| formula | system | method | result |
|---|---|---|---|
| the gas-phase oxygen transfer Ir(CH2CHCH2)(CO)3 + N2O → IrO(CH2CHCH2)(CO)3 + N2 | - | ωB97X-D3(BJ) | TS entropy at 298 K and 1 bar relative to separated reactants (singlet pathway, step 1 of 2) -128.0 J/(mol K); zero-point vibrational energy (ZPVE) of the transition state relative to the separated reactants for singlet step 1 of 2 -7.9 kJ/mol |
| the gas-phase oxygen transfer IrH(PF3)3 + N2O → IrH(O)(PF3)3 + N2 | - | ωB97X-D3(BJ) | S(TS) − S(reactants) at 298 K and 1 bar, triplet path, step 2 of 2, reactants at infinite separation -145.3 J/(mol K); ΔZPE‡ of step 2 of 2, triplet, vs. separated reactants -6.8 kJ/mol |
| gas-phase addition MoO2(acac)2 + BH3 → MoH(O)(BH2O)(acac)2 | acac: acetylacetonate | ωB97X-D3(BJ) | TS entropy at 298 K and 1 bar relative to separated reactants (singlet pathway, step 2 of 2) -148.8 J/(mol K); zero-point vibrational energy (ZPVE) of the transition state relative to the separated reactants for singlet step 2 of 2 10.7 kJ/mol |
| ligand exchange Nb(N(CH₃)₂)5 + BH₃ → NbH(N(CH₃)₂)4 + BH₂N(CH₃)₂ in the gas phase | - | ωB97X-D3(BJ) | TS entropy at 298 K and 1 bar relative to separated reactants (singlet pathway, step 2 of 2) -153.1 J/(mol K); zero-point vibrational energy (ZPVE) of the transition state relative to the separated reactants for singlet step 2 of 2 15.1 kJ/mol |
| the gas-phase ligand exchange ReF6 + AlCl3 → ReClF5 + AlCl2F | - | ωB97X-D3(BJ) | transition-state entropy at 298 K and 1 bar (relative to the separated reactants, doublet path, step 2 of 2) -177.1 J/(mol K); zero-point contribution to the transition-state enthalpy (relative to the separated reactants, doublet path, step 2 of 2) 7.4 kJ/mol |
| gas-phase ligand exchange PtH(MeCp)(CH3)2 + AlH3 → PtH2(MeCp)(CH3) + AlH2(CH3) | - | ωB97X-D3(BJ) | TS entropy at 298 K and 1 bar relative to separated reactants (singlet pathway, step 2 of 2) -164.7 J/(mol K); zero-point vibrational energy (ZPVE) of the transition state relative to the separated reactants for singlet step 2 of 2 9.2 kJ/mol |
| the gas-phase ligand exchange BBr3 + TiCl4 → BBr2Cl + TiBrCl3 | - | ωB97X-D3(BJ) | TS entropy at 298 K and 1 bar relative to separated reactants (singlet pathway, step 1 of 2) -160.3 J/(mol K); zero-point vibrational energy (ZPVE) of the transition state relative to the separated reactants for singlet step 1 of 2 0.4 kJ/mol |
| gas-phase ligand exchange Cu(dmap)2 + SiH2I2 → Cu(dmap)I + SiH2IOCH(CH2N(CH3)2)(CH3) | dmap: 1-dimethylamino-2-propoxide | ωB97X-D3(BJ) | transition-state entropy at 298 K and 1 bar (relative to the separated reactants, doublet path) -202.7 J/(mol K); zero-point contribution to the transition-state enthalpy (relative to the separated reactants, doublet path) 7.2 kJ/mol |
| gas-phase ligand exchange Ir(acac)(cod) + AlI3 → Ir(cod)I + Al(acac)I2 | acac: acetylacetonate, cod: 1,5-cyclooctadiene | ωB97X-D3(BJ) | TS entropy at 298 K and 1 bar relative to separated reactants (singlet pathway, step 1 of 2) -211.6 J/(mol K); zero-point vibrational energy (ZPVE) of the transition state relative to the separated reactants for singlet step 1 of 2 4.4 kJ/mol |
| reaction of ZrF₄ with SiHCl₃ to form Zr(SiCl₃)F₃ and HF in the gas phase | - | ωB97X-D3(BJ) | TS entropy at 298 K and 1 bar relative to separated reactants (singlet pathway, step 1 of 2) -159.4 J/(mol K); zero-point vibrational energy (ZPVE) of the transition state relative to the separated reactants for singlet step 1 of 2 -4.2 kJ/mol |
| homogeneous gas reaction in which MoO₂Br₂ and TiCl₄ swap ligands to yield MoO₂BrCl and TiBrCl₃ | - | ωB97X-D3(BJ) | TS entropy at 298 K and 1 bar relative to separated reactants (singlet pathway, step 1 of 2) -173.0 J/(mol K); zero-point vibrational energy (ZPVE) of the transition state relative to the separated reactants for singlet step 1 of 2 1.8 kJ/mol |
| oxidative addition reaction W(CO)₅ + HBr → WHBr(CO)₅ in the gas phase | - | ωB97X-D3(BJ) | TS entropy at 298 K and 1 bar relative to separated reactants (singlet pathway, step 1 of 2) -136.3 J/(mol K); zero-point vibrational energy (ZPVE) of the transition state relative to the separated reactants for singlet step 1 of 2 -1.8 kJ/mol |
| the gas-phase ligand exchange Pt(CH2CHCH2)2 + SiH3N(CH3)2 → Pt(CH2CHCH2)(N(CH3)2) + SiH3CH2CHCH2 | - | ωB97X-D3(BJ) | TS entropy at 298 K and 1 bar relative to separated reactants (singlet pathway, step 2 of 2) -164.1 J/(mol K); zero-point vibrational energy (ZPVE) of the transition state relative to the separated reactants for singlet step 2 of 2 1.5 kJ/mol |
| homogeneous gas reaction in which HfF₄ and BCl₃ swap ligands to yield HfClF₃ and BCl₂F | - | ωB97X-D3(BJ) | TS entropy at 298 K and 1 bar relative to separated reactants (singlet pathway, step 1 of 2) -143.5 J/(mol K); zero-point vibrational energy (ZPVE) of the transition state relative to the separated reactants for singlet step 1 of 2 1.2 kJ/mol |